Simulation summary

Calculations on W at the (11-24)[1-100] symmetric tilt grain boundary in hcp Ru (substituting on the most compressed Ru site, one solute atom per 0.65 nm²) with r2SCAN (remark: this method missed its lab check) yield a segregation energy ΔE_seg from a bulk Ru substitutional site (negative if bound) of -0.03 eV.